First-principles data

Mo(CO)6 on Si-terminated tetragonal MoSi2(112) in the presence of preadsorbed hydrogen (4.8 × 10¹⁴ atoms/cm²), supercell area of 1.65 nm² by rev-vdW-DF2 → d_Mo–C of the adsorbed species 2.06 Å, d_C–O of the adsorbed species 1.15 Å